Computed values

PBEsol on HSE06 geometries predicts that a substitutional F impurity at the O site adjacent to a substitutional La impurity at the Hf site in HfO$_{2}$ (space group Pca2$_{1}$, #29) (S = 1/2 center of charge -1 and roughly C1 symmetry, on the O site coordinated by 3 Hf at 2.10 Å on average) (remark: this charge is never the stable one; the electron may be partly the host's own) has a total spin-up minus spin-down population of the F atoms of 0.01 electrons, a total spin-up minus spin-down population of the Hf atoms of 0.62 electrons, a total spin-up minus spin-down population of the La atoms of 0.01 electrons and a total spin-up minus spin-down population of the O atoms of 0.37 electrons.
r2SCAN on HSE06 geometries predicts that a substitutional F impurity at the O site adjacent to a La monovacancy in hexagonal La$_{2}$O$_{3}$ (net charge -3, electron spin 1/2, host O site with 4 bonds to La averaging 2.39 Å, symmetry close to Cs) has a total spin-up minus spin-down population of the F atoms of 0.06 electrons, a total spin-up minus spin-down population of the La atoms of 0.53 electrons and a total spin-up minus spin-down population of the O atoms of 0.42 electrons.
PBEsol on HSE06 geometries gives a substitutional F impurity at the O site adjacent to a substitutional Zn impurity at the In site in bixbyite In$_{2}$O$_{3}$ (S = 1/2 center of charge +1 and roughly C1 symmetry, on the In site coordinated by 6 O at 2.19 Å on average) a total spin-up minus spin-down population of the F atoms of 0.00 electrons, a total spin-up minus spin-down population of the In atoms of -0.01 electrons, a total spin-up minus spin-down population of the O atoms of 0.95 electrons and a total spin-up minus spin-down population of the Zn atoms of 0.06 electrons.
PBEsol on HSE06 geometries predicts that a substitutional F impurity at the O site adjacent to a substitutional Ge impurity at the Y site in cubic Y$_{2}$O$_{3}$ (S = 1/2 center of charge -1 and roughly C1 symmetry, on the Y site coordinated by 6 O at 2.28 Å on average) has a total spin-up minus spin-down population of the F atoms of 0.01 electrons, a total spin-up minus spin-down population of the Ge atoms of 0.49 electrons, a total spin-up minus spin-down population of the O atoms of 0.30 electrons and a total spin-up minus spin-down population of the Y atoms of 0.20 electrons.
r2SCAN on HSE06 geometries predicts that a substitutional F impurity at the O site adjacent to a F interstitial in m-ZrO$_{2}$ (S = 1/2 center of charge +1 and roughly C1 symmetry, on the O site coordinated by 3 Zr at 2.09 Å on average) has a total spin-up minus spin-down population of the F atoms of 0.14 electrons, a total spin-up minus spin-down population of the O atoms of 0.90 electrons and a total spin-up minus spin-down population of the Zr atoms of -0.03 electrons.
hybrid DFT (HSE06) predicts that a substitutional F impurity at the O site adjacent to a H interstitial in quartz-type GeO$_{2}$ (charge state +1, total spin 1/2, approximate point group C1) (remark: this charge is never the stable one) has a total spin-up minus spin-down population of the F atoms of 0.00 electrons, a total spin-up minus spin-down population of the Ge atoms of 0.50 electrons, a total spin-up minus spin-down population of the H atoms of 0.01 electrons and a total spin-up minus spin-down population of the O atoms of 0.49 electrons.
DD-PBE0 on HSE06 geometries predicts that a substitutional F impurity at the O site adjacent to a substitutional Fe impurity at the Ga site in beta-Ga$_{2}$O$_{3}$ (q = +1, S = 5/2, O site (3 Ga neighbors, d$_{avg}$ = 1.91 Å) and Ga site (6 O neighbors, d$_{avg}$ = 2.00 Å), point group ~C1) has a total spin-up minus spin-down population of the F atoms of 0.04 electrons, a total spin-up minus spin-down population of the Fe atoms of 4.32 electrons, a total spin-up minus spin-down population of the Ga atoms of 0.03 electrons and a total spin-up minus spin-down population of the O atoms of 0.61 electrons.
hybrid DFT (HSE06) gives a substitutional F impurity at the O site adjacent to a Mg monovacancy in periclase (MgO) (+1 charge state, spin-1, near-Cs symmetry) (remark: HSE06, which gave the structure, may spread the hole too far) a total spin-up minus spin-down population of the F atoms of 0.00 electrons, a total spin-up minus spin-down population of the Mg atoms of -0.04 electrons and a total spin-up minus spin-down population of the O atoms of 2.04 electrons.
hybrid DFT (HSE06) predicts that a substitutional F impurity at the O site adjacent to a substitutional N impurity at the O site in HfZrO$_{4}$ (space group Pc, #7) (polar o-phase, (001)-layered Hf/Zr superlattice, q = -1, spin-1/2, sites: O with 1 Hf + 2 Zr at 2.11 Å on average, and O with 2 Hf + 2 Zr at 2.19 Å on average, ~C1 local symmetry) has a total spin-up minus spin-down population of the F atoms of 0.02 electrons, a total spin-up minus spin-down population of the Hf atoms of 0.12 electrons, a total spin-up minus spin-down population of the N atoms of 0.00 electrons, a total spin-up minus spin-down population of the O atoms of 0.28 electrons and a total spin-up minus spin-down population of the Zr atoms of 0.58 electrons.